LAK with a full core hole on r2SCAN geometries run on a-InGaZnO₄ (low density, 5.53 g/cc), O atom (neighbours Ga at 1.82 Å (which has 4 O), In at 2.04 Å (5 O), In at 2.26 Å (4 O); 3.21 Å from the defect) at an O vacancy (charge 0; the missing O was bonded to 2 In and 1 Ga; nearest metals In at 1.9 Å, In at 2.0 Å, Ga at 2.9 Å, Zn at 3.9 Å and Zn at 4.0 Å), smeared by 1 eV, energy axis anchored to the peak position measured for ZnO (remark: not checked against measurements; a learned potential made the glass) finished: σ_peak of the O K-edge absorption (single peak) = 0.85 Mb